DFT results

According to HSE06 hybrid DFT, Ga2Al4N5P (P3m1) has a DOS near EF (about ±0.4 eV) of 0.030 states/eV per atom.
According to HSE06+D3(BJ), monoclinic Hf3TaS4Se4 (Cm, no. 8) has a DOS near EF (about ±0.4 eV) of 0.210 states/eV per atom.
At the MN15-L level, Ni_Pt in tetragonal RhPtAg (P4/nmm, no. 129) (Ni doping level: 25%) shows a DOS near EF (about ±0.4 eV) of 0.934 states/eV per atom.
According to DFT-LDA, a neutral Ag-on-In antisite (site 1 of 2) in AgIn (P6/mmm) (36-atom cell) has a DOS near EF (about ±0.4 eV) of 0.349 states/eV per atom.
According to GGA-PBEsol, C15 TaV2 (Fd-3m) has a DOS near EF (about ±0.4 eV) of 1.313 states/eV per atom.
At the GGA-PBEsol level, hexagonal CoNi13Ge2 (P-6m2, no. 187) shows a DOS near EF (about ±0.4 eV) of 1.294 states/eV per atom, a degree of spin polarisation around EF of -40.91 % and a maximum atom-resolved spin moment of 1.816 μB.
At the r2SCAN meta-GGA level, monoclinic Au5Sn (C2/m, no. 12) shows a DOS near EF (about ±0.4 eV) of 0.279 states/eV per atom.
At the r2SCAN meta-GGA level, Al substituting for Zn in Ba2ZnSi3 (Fmmm) (1 in 4) shows a DOS near EF (about ±0.4 eV) of 0.400 states/eV per atom.